Q: What does r²SCAN give for Sc2Pt2Ga3Si (Cm)?
A: The elastic constant C46 is 1.5 GPa.

Task: estimate the HSE06 result for Ba3CeInS6 (#167).
Answer: calculated bandgap 3.1 eV

Q: What does r2SCAN with spin–orbit coupling give for Sr3WO5Cl2 (#63)?
A: The valence-band spin splitting Δv is 0.00 meV, the spin-splitting parameter α of the valence band is 0.00 eV Å, the conduction-band spin splitting is 0.00 meV and the k-linear conduction-band spin-splitting coefficient is 0.00 eV Å.

Q: What does r²SCAN give for RhAuZn2 (#123)?
A: The enthalpy of formation is -0.4 eV per atom.

Task: estimate the r²SCAN result for Pt6CuAl5 (#71).
Answer: distance between the nearest platinum and aluminum atoms 2.58 Å and distance between the nearest copper and aluminum atoms 2.71 Å

Q: What does r²SCAN give for Cs2U3HfO12 (R-3m)?
A: The electron density-of-states effective mass is 15 mₑ, the effective density of states in the conduction band at 300 K is 1.5e+21 cm^-3, the energy separation to the next conduction band is 0.01 eV, the hole effective mass is 2.2 mₑ, the effective hole mass for density of states calculations is 5.0 mₑ and the effective valence band density of states (300 K) is 2.8e+20 cm^-3.

Task: estimate the r²SCAN result for La2Ni2Zn3Al (#8).
Answer: 400–700 nm absorption cross section per volume of a sphere in water in the small-particle limit 14 μm²/μm³ and 700–1350 nm absorption cross section per volume of a sphere in water in the small-particle limit 5.5 μm²/μm³

Q: What does r2SCAN+rVV10 give for Ba4RhCu (#10)?
A: The partial DOS of Ba 5d states at EF per eV and Ba atom is 0.53, the partial DOS of Rh 4d states at EF per eV and Rh atom is 0.070 and the partial DOS of Cu 3d states at EF per eV and Cu atom is 0.013.